Simulation summary

O solute at the Σ13 (320)/[001] symmetrical tilt grain boundary of fcc Cu, solute coverage of one atom per 0.69 nm²
functional: DFT-r2SCAN
remark: only its sign was checked against measurements
Rice-Wang strengthening energy per solute atom (positive = strengthening, negative = embrittling), solute left at its as-cleaved site: -0.60 eV
ΔW_sep (solute at its as-cleaved surface site): -0.14 J m⁻²

P-doped (101̄3)[12̄10] symmetric tilt GB in hcp Ru, solute coverage of one atom per 0.67 nm²
functional: DFT-r2SCAN
remark: only its sign was checked against measurements; the host has moments that may be an artifact
Δ(2γ_int) per solute atom in the Rice-Wang model, solute at its most stable site on either fracture surface (negative = embrittling): -2.10 eV
work of separation with solute minus that without, per area (solute at the most stable site of either fracture surface): -0.50 J m⁻²

O at the coincidence interface of Mo(110) with N-terminated TiN(111), one solute atom per 0.98 nm², matched at 14:13 surface cells, rotated by 0.8°, TiN strained by 0.2% and -2.7%
functional: DFT-PBEsol
remark: the same calculation in r2SCAN missed its lab check; an idealized interface, with no sites tried inside the TiN; the fracture surfaces are metastable
solute-induced change in the work of separation per solute atom in the Rice-Wang model, solute on the TiN side after fracture (negative = embrittling): 2.10 eV

Cl replacing Al at the coincidence heterointerface of RuAl(110) and the N-terminated (111) face of TiN, solute coverage 1 atom per 1.64 nm², 13:21 coincidence cell, 11.3° rotation, TiN strained 1.7% and -1.2%
functional: DFT-r2SCAN
remark: this method missed its lab check; an idealized interface, with no sites tried inside the TiN; the host has moments that may be an artifact; may not be fully relaxed
solute-induced change in the work of separation per solute atom in the Rice-Wang model, solute on the TiN side after fracture (negative = embrittling): -1.82 eV
ΔW_sep/A, solute on the TiN fracture surface: -0.18 J m⁻²

magnesium at the coincidence-lattice interface of molybdenum (110) with the (0001) face of β-phase Si₃N₄, solute coverage 1 atom per 1.05 nm², 15:2 coincidence cell, 19.5° rotation, Si₃N₄ strained 3.6% and 1.5%
functional: DFT-r2SCAN
remark: this method missed its lab check; an idealized interface, with no sites tried inside the Si3N4; the fracture surfaces are metastable; includes a transfer of charge that parted faces wouldn't have
solute-induced change in the work of separation per solute atom in the Rice-Wang model, solute on the Si₃N₄ side after fracture (negative = embrittling): -1.45 eV
ΔW_sep/A, solute on the Si₃N₄ fracture surface: -0.22 J m⁻²

S segregated to the coincidence interface between Rh(111) and Ti(0001), 1 solute per 1.00 nm², 16:13 surface unit cell match, twist angle 13.9°, Ti strain 1.6% and 1.6%
functional: DFT-r2SCAN
remark: this method missed its lab check; an idealized interface, with no sites tried inside the Ti; a lower, rearranged form isn't counted; the conductor would break within itself first
change in Griffith work of interfacial separation per solute atom (Rice-Wang, negative if embrittling), solute on the titanium fracture surface: -3.43 eV
change in ideal work of separation per area, solute remaining on the Ti surface: -0.55 J m⁻²

Cl_Ni at the Σ11 (113)[11̄0] symmetric tilt grain boundary in CaF2-type NiSi₂, solute coverage of one atom per 0.72 nm²
functional: RPBE
remark: not checked against measurements
Δ(2γ_int) per solute atom in the Rice-Wang model, solute at its most stable site on either fracture surface (negative = embrittling): -3.28 eV

F in an interstitial site at the commensurate RuAl(110)/TaN(0001) interface, TaN in the WC-type structure with Ta termination, solute coverage 1 atom per 1.51 nm², 6:10 coincidence cell, 24.7° rotation, TaN strained 1.6% and -0.5%
functional: DFT-r2SCAN
remark: this method missed its lab check; an idealized interface, with no sites tried inside the TaN; its electronic state is unsure; the host has moments that may be an artifact; the conductor would break within itself first
solute-induced change in the work of separation per solute atom in the Rice-Wang model, solute on the TaN side after fracture (negative = embrittling): -3.94 eV
ΔW_sep/A, solute on the TaN fracture surface: -0.42 J m⁻²

Pt at the Σ9 (114)[1-10] symmetric tilt grain boundary in bcc Mo, one solute atom per 0.84 nm²
functional: RPBE
remark: only its sign in r2SCAN was checked against measurements
Δ(2γ_int) per solute atom in the Rice-Wang model, solute at its most stable site on either fracture surface (negative = embrittling): -0.50 eV

tantalum at the coincidence-lattice interface between the (0001) face of Ru and the (001) face of TiN, solute coverage 1 atom per 1.01 nm², 16:11 coincidence cell, 4.3° rotation, TiN strained 3.1% and -0.2%
functional: DFT-PBEsol
remark: the same calculation in r2SCAN missed its lab check; an idealized interface, with no sites tried inside the TiN
change in Griffith work of interfacial separation per solute atom (Rice-Wang, negative if embrittling), solute on the ruthenium fracture surface: 0.26 eV

manganese segregated at the Cu(111)∥N-terminated wz-AlN(0001̄) coincidence interface, solute coverage 1 atom per 0.72 nm², 13:9 coincidence cell, 13.9° rotation, AlN strained -2.2% and -2.2%
functional: DFT-r2SCAN
remark: this method missed its lab check; an idealized interface, with no sites tried inside the AlN; the fracture surfaces are metastable; the conductor would break within itself first; includes a transfer of charge that parted faces wouldn't have
solute-induced change in the work of separation per solute atom in the Rice-Wang model, solute on the AlN side after fracture (negative = embrittling): -1.80 eV
ΔW_sep/A, solute on the AlN fracture surface: -0.40 J m⁻²

interstitial F at the coincidence interface of Si-terminated CoSi2(111) with Ta-terminated WC-type TaN(0001), one solute atom per 0.86 nm², matched at 7:12 surface cells, rotated by 10.9°, TaN strained by -2.2% and -2.2%
functional: RPBE
remark: the same calculation in r2SCAN missed its lab check; an idealized interface, with no sites tried inside the TaN; the conductor would break within itself first
solute-induced change in the work of separation per solute atom in the Rice-Wang model, solute on the CoSi₂ side after fracture (negative = embrittling): -2.40 eV

Cl substituting for Al at the Al₃Sc(111)/N-terminated TiN(111) coincidence interface, solute coverage 1 atom per 0.87 nm², 1:4 coincidence cell, 0° rotation, TiN strained -3.4% and -3.4%
functional: DFT-PBEsol
remark: the same calculation in r2SCAN missed its lab check; an idealized interface, with no sites tried inside the TiN; the fracture surfaces are metastable; the conductor would break within itself first
solute-induced change in the work of separation per solute atom in the Rice-Wang model, solute on the TiN side after fracture (negative = embrittling): -0.97 eV

C at the coincidence interface of Rh(111) with Ti-terminated TiN(111), one solute atom per 1.00 nm², matched at 16:13 surface cells, rotated by 13.9°, TiN strained by -0.4% and -0.4%
functional: DFT-r2SCAN
remark: this method missed its lab check; an idealized interface, with no sites tried inside the TiN; the conductor would break within itself first
change in Griffith work of interfacial separation per solute atom (Rice-Wang, negative if embrittling), solute on the rhodium fracture surface: 0.00 eV
change in ideal work of separation per area, solute remaining on the Rh surface: 0.00 J m⁻²

Ru at the coincidence interface of Rh(111) with O-terminated α-quartz SiO2(0001), one solute atom per 0.81 nm², matched at 13:4 surface cells, rotated by 13.9°, SiO2 strained by -1.5% and -1.5%
functional: DFT-r2SCAN
remark: this method missed its lab check; an idealized interface, with no sites tried inside the SiO2; the host has moments that may be an artifact; the fracture surfaces are metastable; the bare oxygen-rich face may have a lower form
change in Griffith work of interfacial separation per solute atom (Rice-Wang, negative if embrittling), solute on the rhodium fracture surface: 0.26 eV
change in ideal work of separation per area, solute remaining on the Rh surface: 0.05 J m⁻²

Ta at the coincidence interface of Cu(111) with Ta-terminated WC-type TaN(0001), solute coverage 1 atom per 0.66 nm², 4:3 coincidence cell, 30° rotation, TaN strained -0.6% and -0.6%
functional: RPBE
remark: the same calculation in r2SCAN missed its lab check; an idealized interface, with no sites tried inside the TaN; the conductor would break within itself first
change in Griffith work of interfacial separation per solute atom (Rice-Wang, negative if embrittling), solute on the copper fracture surface: 0.66 eV

P substituting for Cu at the coincidence interface of Al-terminated θ-CuAl2(001) with TiN(001), solute coverage 1 atom per 0.72 nm², 1:4 coincidence cell, 0° rotation, TiN strained 0.3% and 0.3%
functional: DFT-r2SCAN
remark: this method missed its lab check; an idealized interface, with no sites tried inside the TiN
solute-induced change in the work of separation per solute atom in the Rice-Wang model, solute on the TiN side after fracture (negative = embrittling): 0.23 eV
ΔW_sep/A, solute on the TiN fracture surface: 0.05 J m⁻²

K at the Σ9 symmetric tilt grain boundary with [11̄0] tilt axis and (221) habit plane in fcc Au, solute coverage of one atom per 0.77 nm²
functional: RPBE
remark: only its sign in r2SCAN was checked against measurements
Rice-Wang strengthening energy per solute atom (positive = strengthening, negative = embrittling), solute left at its as-cleaved site: -1.05 eV

nitrogen atom occupying an interstitial hole at the (111) twin grain boundary in MnP-type NiSi, solute coverage of one atom per 1.14 nm²
functional: DFT-PBEsol
remark: not checked against measurements; the cut leaves faces that lie above the crystal's plain ones
Rice-Wang strengthening energy per solute atom (positive = strengthening, negative = embrittling), solute left at its as-cleaved site: 0.05 eV

titanium substituting for aluminum at the Σ9 (221)[11̄0] symmetric tilt grain boundary in CsCl-type NiAl, solute coverage of one atom per 0.74 nm²
functional: DFT-r2SCAN
remark: not checked against measurements; the cut leaves faces that lie above the crystal's plain ones
Δ(2γ_int) per solute atom in the Rice-Wang model, solute at its most stable site on either fracture surface (negative = embrittling): 0.20 eV
work of separation with solute minus that without, per area (solute at the most stable site of either fracture surface): 0.04 J m⁻²
ΔE_seg,surf vs substitutional site in bulk NiAl, most stable site on either fracture surface, negative if bound: -0.33 eV

Si on the Cu site at the (112)[11̄0] symmetric tilt grain boundary in θ-CuAl₂, solute coverage of one atom per 0.83 nm²
functional: RPBE
remark: not checked against measurements; the fracture surfaces are metastable
Rice-Wang strengthening energy per solute atom (positive = strengthening, negative = embrittling), solute left at its as-cleaved site: -0.38 eV

Al substituting for Mo at the (114)[1-10] symmetric tilt grain boundary in C11b MoSi2, one solute atom per 0.81 nm²
functional: DFT-PBEsol
remark: not checked against measurements; the fracture surfaces are metastable
Δ(2γ_int) per solute atom in the Rice-Wang model, solute at its most stable site on either fracture surface (negative = embrittling): -2.18 eV

Cl segregated to the coincidence interface between Ir(111) and Ti(0001), 1 solute per 1.02 nm², 16:13 surface unit cell match, twist angle 13.9°, Ti strain 2.7% and 2.7%
functional: DFT-r2SCAN
remark: this method missed its lab check; an idealized interface, with no sites tried inside the Ti; the interface's composition is only metastable; a lower structure may exist; a lower, rearranged form isn't counted; the conductor would break within itself first
change in Griffith work of interfacial separation per solute atom (Rice-Wang, negative if embrittling), solute on the titanium fracture surface: -6.21 eV
change in ideal work of separation per area, solute remaining on the Ti surface: -0.97 J m⁻²

H solute atom in the Σ7 (321)/[1̄11] symmetric tilt GB in face-centred cubic Rh, solute coverage of one atom per 0.81 nm²
functional: DFT-r2SCAN
remark: only its sign was checked against measurements; the host has moments that may be an artifact
Rice-Wang strengthening energy per solute atom (positive = strengthening, negative = embrittling), solute left at its as-cleaved site: -0.53 eV
ΔW_sep (solute at its as-cleaved surface site): -0.10 J m⁻²